First-principles data

MgScZrN3 (Cmcm) was studied in r2SCAN, where its shear modulus equals 152 GPa and its Young's modulus equals 364 GPa. BaGe2O4 (Pna2_1) was studied in r2SCAN, where its volume equals 18.4 Å³ per atom. Within r²SCAN+U, V4O9(OH) (Aem2) is found to have a shear modulus of 30 GPa and a Young's modulus of 75 GPa. YCrNbO6 (P2/c) was studied in r²SCAN+U (remark: the magnetic order is undecided), where its net magnetic moment equals 0.22 μB per atom. Within r2SCAN, YRhTiO5 (P2_1) is found to have a net magnetic moment of 0.00 μB per atom. BaPdSc2O6 (P-31m) was studied in r2SCAN, where its net magnetic moment equals 0.00 μB per atom. Pb2SbF (R-3m) was studied in r²SCAN+rVV10, where its net magnetic moment equals 0.00 μB per atom. VCrGe2 (Pnma) (spin polarization neglected) was studied in r2SCAN, where its volume equals 14.7 Å³ per atom. Within r2SCAN, the Fe7Co3Al10 (2 1 2) surface (P2/m) is found to have a surface energy of 2.14 J/m². Within PBEsol+DMFT at 600 K with a fixed double counting, ZnV4S8 (F-43m) (double counting: fixed, bands: pbesol, kelvin: 600) is found to have a magnetic ions' share of the states at the poorer edge of the gap by DMFT, taken as 0 if there is no gap or a wide band sets it of 0.00 %. Within r2SCAN, BaMnTaN3 (P2_1/c) is found to have a formation energy of -1.12 eV per atom. Within HSE06, AlF3 (Cmcm) is found to have a calculated least direct gap of 10.26 eV. Measurements on AlF3 (R-3c) find a band gap of 11.0 eV (approximate value). Within r²SCAN+rVV10, Cu4WSe5 (I4/mmm) is found to have a net magnetic moment of 0.00 μB per atom. CuMgO2 (I4_1/amd) was studied in HSE06, where its mean altermagnetic splitting in HSE06 equals 0.060 eV. SiSe3 (P2_1/c) was studied in r²SCAN+rVV10, where its formation energy equals -0.33 eV per atom. Within r2SCAN, K2Hg(TeO3)2 (P-1) is found to have a net magnetic moment of 0.00 μB per atom. Within r²SCAN+rVV10, ZnInPTe (Pmn2_1) is found to have a formation energy of -0.44 eV per atom. VO2 (Pmn2_1) was studied in r²SCAN+U, where its density equals 4.65 g/cm³ and its energy above competing phases equals 8 meV/atom. When VO2 (P21/c) is measured, the density is 4.65 g/cm³ (specific gravity). Within r²SCAN+rVV10, ScSb3S6 (Pnma) is found to have a formation energy of -0.74 eV per atom. Hf2Mn2AlC3 (P6_3/mmc) was studied in r2SCAN, where its density equals 9.05 g/cm³, its cohesive energy equals 6.23 eV/atom and its states at Fermi level equals 0.203 per eV per atom. Within derived from AFQMC on cohesion (with the RPA's size correction), HgMoSe2 (R3m) is found to have a correlation contribution to the cohesive energy of 3.41 eV per atom. Th3SeS2 (I4/mmm) was studied in the RPA on the bulk modulus (on r²SCAN's orbitals), where its bulk modulus by the RPA equals 125 GPa. Mn3MoN4 (Pmn2_1) was studied in r2SCAN, where its density equals 5.27 g/cm³, its energy above competing phases equals 32 meV/atom and its cohesive energy equals 4.89 eV/atom. CrPoI (C2/m) was studied in HSE06, where its calculated least direct gap equals 1.30 eV. BiCuTiO4 (Pc) was studied in r²SCAN+rVV10, where its net magnetic moment equals 0.00 μB per atom. La2FeS4 (P-1) was studied in HSE06+D3, where its calculated band gap equals 2.24 eV. Within r²SCAN+U+rVV10, Rb2AgFeCl6 (I4/m) is found to have a formation energy of -1.51 eV per atom. Within r²SCAN+rVV10, ZnSn2Sb2 (P222) is found to have a calculated band gap of 0.00 eV. Within r2SCAN, Gd3In5S12 (P3m1) is found to have a largest atomic moment of 6.95 μB, a magnetisation of 0.00 T and a lead of parallel spins over the best other order of -1 meV per magnetic atom. Within r2SCAN, VCr2Cu (Cmme) is found to have a density of 7.16 g/cm³, an energy above competing phases of 18 meV/atom, a cohesive energy of 3.87 eV/atom and a states at Fermi level of 0.52 per eV per atom. ZrSe2 (Pmmn) was studied in r²SCAN+rVV10, where its net magnetic moment equals 0.00 μB per atom. NaRuO3 (Pnma) was studied in r2SCAN, where its largest atomic moment equals 1.29 μB, its magnetisation equals 0.00 T and its lead of parallel spins over the best other order equals -151 meV per magnetic atom.